Computed values

Task: estimate the r²SCAN+rVV10 result for a free-standing (001) film of 6 cation layers cut from polar orthorhombic (Pca21) HfO2 (polar axis c, at -3% biaxial strain, with 1 × (OH⁻ added on the positive face and H⁺ added on the negative face) per 25 Å² cell) (remark: not checked against measurements).
Answer: interplanar spacing of cation planes 1 and 2, indexed from the surface the polarization points toward 2.499 angstrom, interplanar spacing of cation planes 2 and 3, indexed from the surface the polarization points toward 2.569 angstrom, interplanar spacing of cation planes 3 and 4, indexed from the surface the polarization points toward 2.567 angstrom, interplanar spacing of cation planes 4 and 5, indexed from the surface the polarization points toward 2.581 angstrom and interplanar spacing of cation planes 5 and 6, indexed from the surface the polarization points toward 2.556 angstrom

Q: What does r²SCAN+rVV10 give for an unsupported 8-cation-layer ZrO2 (112) slab cleaved from the tetragonal P42/nmc phase (Miller indices referred to a 3.6 × 3.6 × 5.2 Å cell, NH substituted for O, 1 per 37 Å² surface cell on each side) (remark: not checked against measurements; it may have no barrier to the lower form; only metastable)?
A: The mean interplanar spacing of cation planes 1 and 2 over both film surfaces, indexed from each surface inwards is 1.556 angstrom, the mean interplanar spacing of cation planes 2 and 3 over both film surfaces, indexed from each surface inwards is 1.956 angstrom, the mean interplanar spacing of cation planes 3 and 4 over both film surfaces, indexed from each surface inwards is 1.784 angstrom and the mean interplanar spacing of cation planes 4 and 5 over both film surfaces, indexed from each surface inwards is 1.826 angstrom.